Computed values

## A15 Mo3Ge (Pm-3n), Ga substituting for Ge, 25% Ga
LDA results
density of states within about 0.4 eV of the Fermi level: 0.504 states/eV per atom

## V6Ni16Si7 G-phase, substitutional Sb impurity at the Si site (site 2 of 2), 1 in 7
LDA results
density of states within about 0.4 eV of the Fermi level: 0.975 states/eV per atom
spin polarisation near the Fermi level: 15.61 %
net spin moment of the cell: 7.976 μB
largest spin moment on one atom: 1.027 μB